Simulation summary

SevenNet-0 (machine-learned potential) run on MgZn5SSe5 (Cm) finished: softest optical mode frequency at q = 0 (negative if unstable) = -44.93 cm^-1
SevenNet-l3i5 (machine-learned potential) run on AgCuSc2S4 (I-42m) finished: softest optical mode frequency at q = 0 (negative if unstable) = 29.99 cm^-1
rev-vdW-DF2 run on r-boron nitride (R3m), at 4.5 GPa finished: softest optical mode frequency at q = 0 (negative if unstable) = 717.2 cm^-1, phonon thermal conductivity perpendicular to the c-axis at 300 K = 524.8 W/(m K), mean κ_lat of the monoisotopic crystal at T = 300 K = 418.3 W/(m K) [experiment: BN (hexagonal, P63/mmc) at ambient pressure: thermal conductivity = 400 W/(m K) (in the basal plane, 298 K, bulk, approximate)]
PBEsol run on TiTa4 (R-3m) finished: softest optical mode frequency at q = 0 (negative if unstable) = 93.37 cm^-1, basal-plane ρe-ph at 300 K = 40.28 μΩ cm, phonon-limited resistivity along the c axis at 300 K = 37.76 μΩ cm, EPC constant λ = 1.418, electronic MFP λe (T = 300 K) = 1.638 nm